Calculated properties

Crystal & Symmetry & Case & Theory & Volume [Å³ per atom] \\
\hline
GeIrO3 & Pmma & - & r2SCAN & 14.7 \\
La2PdSiO6 & P2_1/c & - & r2SCAN & 14.3 \\
FeTe4 & P21/c & no spin & r²SCAN+rVV10 & 25.8 \\
Cr2Ga3Si & P4mm & - & r2SCAN & 15.3 \\
YTi4N5 & P3 & - & r2SCAN & 10.8 \\
In3AlO6 & Ia-3 & non-spin-polarized & r²SCAN+U & 11.9 \\
Al2WN4 & Cmmm & - & r2SCAN & 10.6 \\
CoSi2Bi & P-1 & - & r²SCAN+rVV10 & 18.2 \\
VZnC & P1 & - & r2SCAN & 11.5 \\
K3SrF5 & P2_1/m & - & r2SCAN & 18.0 \\
Sr2La2NbAs5 & P2_1/m & non-spin-polarized & r2SCAN & 28.7 \\
La3O4F & P-1 & - & r2SCAN & 17.8 \\
Sr3La2Sb4 & P63/mmc & - & r2SCAN & 39.4 \\
Zn2ZrS4 & Pm & - & r²SCAN+rVV10 & 21.0 \\
Ti4GeN2 & Cmcm & - & r2SCAN & 12.3 \\
Na2IrSiO6 & P2_1/c & - & HSE06 & 9.6 \\